Simulation summary

[r²SCAN with HSE06 band edges] La3NbO4Se2F2 (Pnma), O vacancy, site 4c at 0.28 0.25 0.4 (remark: further charges may be stable; By its imaginary polar vibration the perfect crystal would distort at 0 K, and these numbers are for the undistorted form): (+2/+1) defect level above the top of the valence band = 1.47 eV, (+2/+1) defect level below the bottom of the conduction band = 1.19 eV, (+1/0) defect level above the top of the valence band = 1.89 eV, (+1/0) defect level below the bottom of the conduction band = 0.77 eV